Simulation summary

hexagonal CuInZr (P6₃mc, no. 186) was studied in DFT-r2SCAN, where its mean atoms-in-molecules (AIM) charge on Zr equals 1.43 e, its mean atoms-in-molecules (AIM) charge on Cu equals -0.82 e and its mean atoms-in-molecules (AIM) charge on In equals -0.61 e. Within r2SCAN+U, monoclinic F₁₁NaNiZr₂ (C2/m, no. 12) is found to have a mean atoms-in-molecules (AIM) charge on Na of 0.92 e, a mean atoms-in-molecules (AIM) charge on Ni of 1.55 e, a mean atoms-in-molecules (AIM) charge on Zr of 2.90 e and a mean atoms-in-molecules (AIM) charge on F of -0.75 e.